Calculated properties

- Ti3TaN in Pm-3m: HSE06 bulk modulus 195 GPa
- V2Al3Zn3 in C222: PBEsol bulk modulus 120 GPa
- Pd2Zn3 in R-3m: PET-MAD-S 1.6 (machine-learned potential) bulk modulus 118 GPa
- magnesium fluorotitanate in Fm-3m: PET-MAD-S 1.6+D3(BJ) (machine-learned potential) bulk modulus 83 GPa
- IrB4 in R-3m: PBEsol bulk modulus 272 GPa
- Pd3CuNi2In6 in R-3: SevenNet-l3i5 (machine-learned potential) bulk modulus 88 GPa
- SrH4O2BrCl in Cm: PBEsol bulk modulus 13 GPa
- NaCaP in F-43m: PET-OMat-S+D3(BJ) (machine-learned potential) bulk modulus 41 GPa